Calculations on the gas-phase dissociative ionization e⁻ + SnMe2(NMe2) → SnMe(NMe2) + CH3⁺ + 2 e⁻ with CCSD(T)//ωB97X-D3(BJ) (remark: not checked against measurements) yield a thermodynamic threshold energy at 0 K of 10.97 eV.
Calculations on the surface reaction CHCHCCH* + O* ⟶ CHCCHC* + OH* on the Rh(100) slab with optB88-vdW//rev-vdW-DF2 (remark: the same calculation in rev-vdW-DF2 missed its lab check) yield an ETS − EIS, with the reactants adsorbed separately as the initial state of 1.24 eV.
Calculations on Co_i in amorphous Hf₂Si₂O₅N₂ (charge state -1, EF at midgap, averaged over the lowest-energy site of each cell) with r2SCAN (remark: not checked against measurements; a learned potential made the glass) yield a heat of solution relative to bulk Co of 2.69 eV and a solution energy relative to an isolated Co atom of -1.94 eV.
Calculations on the gas-phase oxidative addition of CH₃OH to Pt(CH₃)₂(CO) to form PtH(CH₃O)(CH₃)₂(CO) with ωB97X-D3(BJ) (remark: a species has a lower, rearranged form; the path may end in a higher isomer of the product) yield a Hirshfeld (stockholder) charge of platinum in the product of 0.43 e.
With HSE06, we obtain for a vanadium-on-silicon substitution in disilicon dinitride oxide (Si₂N₂O) [No. 36] (charge -2, spin 3/2, about C1 symmetry, nucleus: Si with 1 O at 1.65 Å and 3 N at 1.65 to 1.76 Å, 2.99 Å from the atom with the most spin) a spin-up minus spin-down electron count in the atom's Voronoi cell of 0.019 electrons, a s-projected spin magnetization within the atom's PAW sphere of 0.003 electrons, a p contribution to the site's PAW-sphere spin magnetisation of 0.004 electrons and a d-orbital spin population in the atom's PAW sphere of 0.004 electrons.
With r2SCAN, we obtain for the 13 non-hydroxyl O atoms (those within 4 Å of the defect) at interstitial H (charge -1; as a hydroxyl; nearest metals Zn at 2.6 Å, Ga at 2.6 Å, Zn at 2.7 Å, Zn at 2.8 Å and Ga at 2.9 Å) in a-GaZnO (Ga:Zn = 1:1) (remark: not checked against measurements; a learned potential made the glass; metals trap two of the electrons; without the cell's charged background, about 0.2 eV higher per unit of positive charge) a mean initial-state ΔEB(O 1s) relative to the same atoms with no defect of -0.14 eV.
Calculations on the phosphorus–magnesium complex (P_C–Mg_Si) in 4H-carborundum (4H polytype, charge +2, spin 3/2, on the quasi-cubic site of C and the quasi-cubic site of Si, about C3v symmetry, nucleus: C with 3 Si at 1.85 to 1.89 Å and 1 Mg at 2.09 Å, with the most spin, mean of 3 alike) with r2SCAN on HSE06 geometries yield a spin-up minus spin-down electron count in the atom's Voronoi cell of 0.521 electrons.
With r2SCAN with semicore states, we obtain for the 12 Zn atoms in amorphous In-Ga-Zn oxide (In:Ga:Zn = 1:4:1) (defect-free, quenched sample 7) (remark: such values missed their lab check; a learned potential made the glass) an average magnitude of the ⁶⁷Zn quadrupole coupling constant C_Q over all Zn atoms of 24.4 MHz, a site-averaged magnitude of the ⁶⁷Zn NMR quadrupolar coupling C_Q (7 sites with 4 O in the first coordination shell) of 29.0 MHz and a site-averaged magnitude of the ⁶⁷Zn NMR quadrupolar coupling C_Q (5 sites with 5 O in the first coordination shell) of 18.0 MHz.
With HSE06, we obtain for an interstitial gold atom (Auᵢ) in Ge₄Se₃S [No. 2] (alloy with an ordered atomic arrangement) a closest gold–germanium distance, charge state +1 of 2.40 Å.
Calculations on vacancy-assisted vanadium migration in osmium (Os) [No. 194] (on the Os sublattice, in a pair with one Os vacancy) with r2SCAN yield a QTAIM charge of V in the ground-state configuration of 1.26 e, a magnetic moment of V in the lowest-energy state of 0 μ_B, a defect relaxation volume in the ground state of -5.0 Å³ and a closest V-Os contact in the lowest-energy structure of 2.66 Å.
With r2SCAN, we obtain for the hydrogen–lithium complex (Hᵢ–Li_Ga) in β-gallia (at the Ga site with 4 O neighbors (average distance 1.84 Å), spin moment 1 μB in the 0 charge state and 0 μB in the -1 charge state) (remark: such values missed their lab check) an energy of the effective phonon mode at charge 0, 1D configuration coordinate for the 0/-1 transition of 33 meV, a structural relaxation energy of the q = -1 state from the atomic positions of the q = 0 state of 1.15 eV, an electron–phonon coupling strength (Huang–Rhys factor) in charge state -1, from the geometry of charge state 0 of 25, an energy of the effective phonon mode at charge -1, 1D configuration coordinate for the 0/-1 transition of 41 meV and a free-to-bound emission linewidth at 0 K (electron capture in charge state 0) of 0.61 eV.
Calculations on a near-interface V_C at SiO₂/4H-SiC(11̄00) (in 4H-SiC, d = 2.1 Å from interface 2, site CN = 4 (Si)) with HSE06 (remark: one site in one model; the defect moves or rebonds away from this site; this method missed its lab check) yield a thermodynamic charge-state transition energy (+2/+1) measured from the valence band top of 4H-SiC of 1.66 eV, a +2/+1 charge-transition level with respect to the 4H-SiC CBM, positive below it of 1.47 eV, an ε(+2/+1) − E_VBM, a-SiO₂ of 4.16 eV, a depth of the (+2/+1) defect level below the conduction band edge of amorphous SiO₂ of 3.32 eV, a thermodynamic charge-state transition energy (+1/0) measured from the valence band top of 4H-SiC of 2.21 eV and a +1/0 charge-transition level with respect to the 4H-SiC CBM, positive below it of 0.92 eV.
With r2SCAN molecular dynamics, we obtain for the Hf PKA in hafnium dioxide (HfO₂) (P2₁/c baddeleyite, a < b < c, β = 99°, CN = 7 (O), 192-atom box at 0 K, primary knock-on aimed ~3° off the line of a bond, away from its partner atom, 16° from any bond direction, 68° from c, straight-line track 0.6 Å from the O atom lying 2.1 Å ahead) a max. PKA displacement (E_PKA = 11.9 eV) of 1.20 Å, a max. PKA displacement (E_PKA = 17.2 eV) of 1.47 Å, a max. PKA displacement (E_PKA = 20.6 eV) of 1.62 Å, a max. PKA displacement (E_PKA = 24.8 eV) of 1.81 Å, a max. PKA displacement (E_PKA = 29.7 eV) of 2.00 Å and a max. PKA displacement (E_PKA = 35.7 eV) of 2.25 Å.
Calculations on a C atom (in C2H6In; bonded to 3 H and In; one of 2 alike) of the adsorbed product of the step InMe3 → InMe2* + Me* on bare (110) surface of rutile TiO₂ (adsorbate coverage of 0.87 per nm²) with HSE06 ΔSCF on r2SCAN+rVV10 geometries (remark: not checked against measurements; the product may have lower forms) yield a shift in carbon 1s binding energy from that of carbon bonded to 3 H and In in trimethylindium vapour of 0.24 eV.
Calculations on a molybdenum-on-aluminum substitution (Mo_Al) in sapphire (aluminium oxide) (spin-1 center in the -1 charge state, symmetry close to C3) with HSE06 yield a total spin population on the Al atoms of 0.04 electrons, a total spin population on the Mo atoms of 1.59 electrons and a total spin population on the O atoms of 0.36 electrons.
With PBEsol, we obtain for the band of the Si-O stretch of OH bonded to Si (mixed with the motion of the slab's own bonds; one mode per cell) at the reacting site after the step O-H* + O-Hf(NEtMe)3* → (O)2Hf(NEtMe)2* + HNEtMe (earlier: Hf(NEtMe)4 binds at O-H and loses NEtMe as HNEtMe) on amorphous SiO2 with 4.1 OH per nm² (1.5 nm² cell) (remark: one small patch, and a learned potential made the glass; the product may have lower forms) an average length of the bonds undergoing the stretching vibration of 1.641 Å.